First-principles data

- Pt3TiNi2Al9 (R3, No. 146): DFT-LDA mean atomic volume 15 Å³ per atom